Calculated properties

Compound  Space group  Case  Functional  Remark  Result
trigonal In2Al2PNSb2  P3m1, No. 156  2 + 2 superlattice  r2SCAN  -  density of states within about 0.4 eV of the Fermi level 0.116 states/eV per atom
orthorhombic AgAuCuIn  Pmm2, No. 25  1 + 1 superlattice  MS2  -  density of states within about 0.4 eV of the Fermi level 0.284 states/eV per atom
orthorhombic MnPtPdNi  Pmmm, No. 47  -  PBE  -  density of states within about 0.4 eV of the Fermi level 0.915 states/eV per atom; spin polarisation near the Fermi level 12.02 %; largest spin moment on one atom 3.420 μB
SrGe2  P6/mmm  -  PBE  -  density of states within about 0.4 eV of the Fermi level 0.434 states/eV per atom
tetragonal FePdNiPt  P4/mmm, No. 123  2 + 2 superlattice  LDA  -  density of states within about 0.4 eV of the Fermi level 1.111 states/eV per atom; spin polarisation near the Fermi level -53.51 %; largest spin moment on one atom 3.062 μB
hexagonal Au2AlPbO4  P-6m2, No. 187  2 + 2 superlattice  PBE  -  density of states within about 0.4 eV of the Fermi level 0.245 states/eV per atom
PdPtNi2Zn4  Pmmm  2 + 2 superlattice  PBE  -  density of states within about 0.4 eV of the Fermi level 0.315 states/eV per atom
monoclinic HfZrCoP  Pm, No. 6  1 + 1 superlattice  WC  -  density of states within about 0.4 eV of the Fermi level 0.793 states/eV per atom
trigonal HfZrW2N4  P-3m1, No. 164  1 + 1 superlattice  r2SCAN  -  density of states within about 0.4 eV of the Fermi level 0.299 states/eV per atom
TiPdPtNiSi4  Pm  1 + 1 superlattice  rSCAN  doubtful: the average over energy may be far from the value at the Fermi level itself, and can even change the other way  density of states within about 0.4 eV of the Fermi level 0.469 states/eV per atom
rhombohedral AuBiNCl  R3m, No. 160  -  rVV10  -  density of states within about 0.4 eV of the Fermi level 0.613 states/eV per atom
hexagonal HfZrMo2N4  P-6m2, No. 187  2 + 2 superlattice  TPSS  -  density of states within about 0.4 eV of the Fermi level 0.280 states/eV per atom